First-principles data

Si adatom on W(100) by transition-state theory on RPBE with r2SCAN+rVV10's prefactor (remark: the same calculation in r2SCAN+rVV10 missed its lab check on barriers) -> hop frequency per pathway in the second easiest direction at 25 °C 3.1e-21 s⁻¹, hop frequency per pathway in the second easiest direction at 100 °C 1.6e-14 s⁻¹, hop frequency per pathway in the second easiest direction at 250 °C 7.5e-07 s⁻¹, hop frequency per pathway in the second easiest direction at 400 °C 0.013 s⁻¹